Simulation summary

1. ZrF4 (amorphous), reaction Zr(OCH3)2* + F* + CH3OH(g) → Zr(OCH3)3* + HF(g) at a top Zr atom (originally bonded to 6 F), 1.39 nm² cell: ωB97M-V//r2SCAN+rVV10 (remark: not checked against measurements; a state may be metastable; one site of one small amorphous model) ligand uptake energy (negative = exothermic) 0.29 eV
2. clean rutile TiO2(110) surface, reaction Ti(acnac)2* + Hacnac(g) → Ti(acnac)3* + H* (on O) (acnac = 4-iminopent-2-en-2-olate) at a top Ti atom (originally bonded to 5 O), 1.15 nm² cell: RPBE//r2SCAN+rVV10 (remark: not checked against measurements; a state may be metastable; crowded by its periodic images; sensitive to the slab's thickness) ligand uptake energy (negative = exothermic) 1.34 eV
3. amorphous GaF3, reaction Ga* + F* + Zn(C2H5)2(g) → Ga(C2H5)* + ZnF(C2H5)(g) at a top Ga atom (originally bonded to 5 F), 1.39 nm² cell: HSE06-D3(BJ)//r2SCAN+rVV10 (remark: not checked against measurements; one site of one small amorphous model) ligand uptake energy (negative = exothermic) -0.99 eV
4. six-coordinated surface site of ScF3(100), reaction Sc* + F* + SiBr4(g) → ScBr* + SiFBr3(g) at a top Sc atom (originally bonded to 6 F), 1.62 nm² cell: r2SCAN+rVV10 (remark: not checked against measurements) ligand uptake energy (negative = exothermic) -0.59 eV
5. (111) BaF2, reaction Ba* + PMe3(g) → Ba(PMe3)* at a top Ba atom (originally bonded to 7 F), 1.48 nm² cell: RPBE//r2SCAN+rVV10 (remark: not checked against measurements) ligand uptake energy (negative = exothermic) 0.24 eV
6. α-AlF3(01-12) with one added AlF3 unit, reaction Al* + F* + CH3COOH(g) → Al(CH3COO)* + HF(g) at the added Al atom (originally bonded to 5 F), 1.92 nm² cell: RPBE//r2SCAN+rVV10 (remark: not checked against measurements; a state may be metastable) ligand uptake energy (negative = exothermic) -0.13 eV
7. (0001) LaF3, reaction La(tfac)* + F* + Htfac(g) → La(tfac)2* + HF(g) (tfac = trifluoroacetylacetonate) at a top La atom (originally bonded to 9 F), 1.33 nm² cell: ωB97M-V//r2SCAN+rVV10 (remark: not checked against measurements; a state may be metastable) ligand uptake energy (negative = exothermic) -0.10 eV
8. fivefold site on the (01-12) surface of CrF3, reaction Cr(NMe2)* + F* + HNMe2(g) → Cr(NMe2)2* + HF(g) at a top Cr atom (originally bonded to 5 F), 1.27 nm² cell: RPBE//r2SCAN+rVV10 (remark: not checked against measurements; a ligand is more a radical than an anion; a state may be metastable; another spin state is close in energy; electrons also move or pair; includes a change of distant moments; its electronic state is in doubt) ligand uptake energy (negative = exothermic) 0.91 eV
9. bare β-Ga2O3(010), reaction GaCl3(CH3CN)* + CH3CN(g) → GaCl3(CH3CN)2* at a top Ga atom (originally bonded to 3 O), 1.37 nm² cell: r2SCAN+rVV10 (remark: not checked against measurements; a state may be metastable; the surface is metastable, as it has a lower form) ligand uptake energy (negative = exothermic) -0.67 eV
10. clean (100) surface of CoO, reaction CoCl2(CO)* + CO(g) → CoCl2(CO)2* at a top Co atom (originally bonded to 5 O), 1.42 nm² cell: r2SCAN+rVV10 (remark: not checked against measurements; a state is an ion pair, not a neutral adsorbed molecule; a state may be metastable; another spin state is close in energy; its electronic state is in doubt) ligand uptake energy (negative = exothermic) -0.82 eV
11. (001) SnF4, reaction Sn(NMe2)2* + F* + HNMe2(g) → Sn(NMe2)3* + HF(g) at a top Sn atom (originally bonded to 6 F), 1.65 nm² cell: RPBE//r2SCAN+rVV10 (remark: not checked against measurements; a state may be metastable) ligand uptake energy (negative = exothermic) 0.46 eV
12. fluorinated m-ZrO2(-111), F areal density 18.0 × 10¹⁴ cm⁻², reaction Zr* + F* + HCOOH(g) → Zr(HCOO)* + HF(g) at a top Zr atom (originally bonded to 6 F; already out on the surface, 6.4 Å from its lattice site), in a rebuilt form of the surface, 1.33 nm² cell: r2SCAN+rVV10 (remark: not checked against measurements; includes a rearrangement of the surface; the surface has many rebuilt forms, and lower ones may exist; the surface is metastable, as it has a lower form) ligand uptake energy (negative = exothermic) -0.46 eV
13. fluorinated (110)-oriented rutile SnO2 with a surface fluorine concentration of 9.3 atoms nm⁻², reaction Sn* + F* + Ga(NMe2)3(g) → Sn(NMe2)* + GaF(NMe2)2(g) at a top Sn atom (originally bonded to 5 O and 1 F), 1.29 nm² cell: RPBE//r2SCAN+rVV10 (remark: not checked against measurements; a ligand is more a radical than an anion; electrons also move or pair; its electronic state is in doubt; sensitive to the slab's thickness) ligand uptake energy (negative = exothermic) -0.83 eV
14. amorphous SiO2 with 1.4 free OH per nm², reaction Si(SCH3)* + CH3SH(g) → Si(SCH3)2* + H* (on O) at a top Si atom (originally bonded to 4 O), 1.45 nm² cell: HSE06-D3(BJ)//r2SCAN+rVV10 (remark: not checked against measurements; a state may be metastable; another Si also takes a fifth neighbour, which the equation doesn't show; one patch of a glass that a learned potential made; the site is in a strained three-membered ring; the surface is metastable, as it has a lower form) ligand uptake energy (negative = exothermic) -0.32 eV
15. GaN(0001) with 3 F per 4 outermost Ga atoms, reaction Ga* + F* + C2H6(g) → Ga(C2H5)* + HF(g) at a top Ga atom (originally bonded to 3 N and 3 F), 1.40 nm² cell: RPBE//r2SCAN+rVV10 (remark: not checked against measurements; the polar slab has an unscreened field) ligand uptake energy (negative = exothermic) 1.21 eV
16. (111) CaF2, reaction Ca(Me2amd)* + F* + H(Me2amd)(g) → Ca(Me2amd)2* + HF(g) (Me2amd = N,N'-dimethylacetamidinate) at a top Ca atom (originally bonded to 7 F), 1.52 nm² cell: rev-vdW-DF2//r2SCAN+rVV10 (remark: not checked against measurements; a state may be metastable) ligand uptake energy (negative = exothermic) 1.22 eV
17. HfOF2 (amorphous), reaction Hf(CO)* + CO(g) → Hf(CO)2* at a top Hf atom (originally bonded to 6 F), 1.39 nm² cell: RPBE//r2SCAN+rVV10 (remark: not checked against measurements; a state may be metastable; one site of one small amorphous model) ligand uptake energy (negative = exothermic) -0.27 eV
18. LiF(100), reaction Li* + F* + NH3(g) → Li(NH2)* + HF(g) at a top Li atom (originally bonded to 5 F), 1.18 nm² cell: r2SCAN+rVV10 (remark: not checked against measurements) ligand uptake energy (negative = exothermic) 2.32 eV
19. (10-14) MnCl2, reaction Mn(Me2amd)* + Cl* + H(Me2amd)(g) → Mn(Me2amd)2* + HCl(g) (Me2amd = N,N'-dimethylacetamidinate) at a top Mn atom (originally bonded to 5 Cl), 1.58 nm² cell: ωB97M-V//r2SCAN+rVV10 (remark: not checked against measurements) ligand uptake energy (negative = exothermic) 0.49 eV
20. β-ZrF4(100) with one extra ZrF4 unit, reaction ZrI2* + F* + SiI4(g) → ZrI3* + SiFI3(g) at the added Zr atom (originally bonded to 6 F), 1.54 nm² cell: rev-vdW-DF2//r2SCAN+rVV10 (remark: not checked against measurements) ligand uptake energy (negative = exothermic) -0.08 eV